Computed values

Q: What does r2SCAN+rVV10 give for 3-hexyne adsorbed on amorphous Si2N2O with 1.7 NH2, 3.4 OH and 3.4 NH per nm² (non-dissociative adsorption, θ = 0.85 nm⁻²) (remark: one small patch, and a learned potential made the glass; the surface is metastable, as it has a lower form)?
A: The d_min(C_ads···H_surf), nonbonded is 2.28 Å.

Q: What does r2SCAN+rVV10 give for Co(EtCp)2 adsorbed on α-cristobalite SiO2(101) with 4.9 single silanols per nm² (non-dissociative adsorption, θ = 0.61 nm⁻²)?
A: The d_min(C_ads···H_surf), nonbonded is 2.21 Å, the largest adsorption-induced change in Co-C bond length is -0.021 Å and the largest change in C–C bond distance upon adsorption is 0.014 Å.

Task: estimate the r2SCAN+rVV10 result for benzene adsorbed on Si0.5Ge0.5(100)-(2×1), with one H on each dimer atom (non-dissociative adsorption, θ = 0.82 nm⁻²) (remark: one random arrangement of the alloy).
Answer: d_min(C_ads···H_surf), nonbonded 2.79 Å

Q: What does r2SCAN+rVV10 give for trimethyl(pyrrolidino)silane adsorbed on TiN(111), with a full layer of O in the places of the next N, and H on one O in three (non-dissociative adsorption, θ = 1.08 nm⁻²) (remark: an idealized termination; at best metastable, as a reacted form is lower in r2SCAN+rVV10)?
A: The d_min(C_ads···H_surf), nonbonded is 2.21 Å and the largest adsorption-induced change in Si-C bond length is 0.013 Å.